Simulation summary

Sc3NiCu2 (space group Cmmm), neutral Sc-on-Cu antisite, 24-atom cell, from the pure elements / MACE-MPA-0 (machine-learned potential) / formation enthalpy: 1.5 eV